Simulation summary

With r²SCAN, we obtain for tetragonal B2CoNi (P4/mmm) a density of states within about 0.2 eV of the Fermi energy of 0.332 states/eV per atom, a Fermi velocity averaged over the Fermi surface of 5.697 10⁵ m/s, a spin polarisation in the vicinity of the Fermi level of 23.61 % and a maximum local spin moment of 0.723 Bohr magnetons.
Calculations on TiSnS4 (P-3m1) with AM05 yield a calculated bandgap energy of 0.21 eV.
Calculations on orthorhombic H2HgSnO4 (Pmc2_1) (+1% isotropic strain within the (001) plane) with GGA-PBEsol yield a strain-induced change in total energy of 0.934 meV per atom and a mean in-plane normal stress in the tension-positive convention of 1.591 GPa.
With GGA-PBE, we obtain for orthorhombic ordered Ta0.5Nb0.5N (Pmmn) (under an applied pressure of 2.5 GPa) a volume per atom of 10.7 A^3/atom.
With WC, we obtain for rhombohedral Ca2P (R-3m) (-1.5% isotropic strain within the (0001) plane) a density of states within about 0.2 eV of the Fermi energy of 0.576 states/eV per atom and a Fermi velocity averaged over the Fermi surface of 3.074 10⁵ m/s.
With HSE06@PBE, we obtain for a sheet of Sb3InSe2Te4 (-0.75% uniaxial strain in its plane, at right angles to a shortest lattice vector) (remark: doubtful) a VBM depth below vacuum of 5.15 eV.
With LDA, we obtain for MgHg2ZnO4 (Pmmm) a density of states within about 0.2 eV of the Fermi energy of 0.159 states/eV per atom.
With SevenNet-l3i5 (machine-learned potential), we obtain for TaNbP2 (Imm2) (remark: without LO-TO splitting) a highest-frequency Γ mode without LO–TO splitting of 326 cm-1.
With optB88-vdW, we obtain for monoclinic Na6ZnSn2 (C2/m) (+1.2% isotropic strain within the (010) plane) a density of states within about 0.2 eV of the Fermi energy of 0.107 states/eV per atom.
Calculations on rhombohedral AlP (R-3m) with SCAN yield a volume per atom of 15.0 A^3/atom.
Calculations on trigonal RhCo2 (P-3m1) with GGA-PBE yield an a of 2.606 Å, a length of lattice vector c of 6.245 Å, a density ρ of 9.980 g/cm^3 and a mean nearest-neighbour distance of 2.507 Å.
Calculations on MgCd2S3 (P63mc) (-1% biaxial strain in the (10-10) plane) with GGA-PBE yield a length of lattice vector c of 19.98 Å, a density ρ of 3.848 g/cm^3, a mean nearest-neighbour distance of 2.507 Å, a shortest S–neighbor distance in the first coordination shell of 2.457 Å, a distance from sulfur to the furthest atom in its first coordination sphere of 2.562 Å and a perpendicular strain ε_⊥ along the (10-10) normal of 1.054 %.